Computed values

At the the RPA on a reaction (on r2SCAN's orbitals) level, PdNiSi (space group P4/nmm) (reaction: release_Ni) shows an energy to give off solid Ni by the RPA of 0.78 eV per Ni atom.